First-principles data

Crystal	Space group	Theory	Remark	Magnetic moment [μB/atom]
Ce3 O8 Th1	Cmmm	DFT-r2SCAN	-	0.00
iron borate	P$\bar{3}$1c	DFT-r2SCAN	-	0.00
CsOH·4H$_2$O	Cm	r2SCAN+rVV10	-	0.00
Co1 Li3 O4	Cmmm	r2SCAN+U	-	0.00
B10 C4 Ce3	Amm2	DFT-r2SCAN	-	0.18
Bi2 Gd1 I1 O4	P4/mmm	DFT-PBE	-	0.00
Ca1 Li1 Pb1	P$\bar{6}$m2	DFT-r2SCAN	-	0.00
Na4SnS4	P-421c	r2SCAN+rVV10	-	0.00
Ba6 H2 Hf4 O15	P1	DFT-HSE06	-	0.00
Na3Ni2CoO6	C2/m	DFT-r2SCAN	the magnetic order is undecided	0.17
KNb3O8	Cmcm	r2SCAN+rVV10	-	0.00
Ti6Cu2Te	Fmmm	r2SCAN+rVV10	-	0.00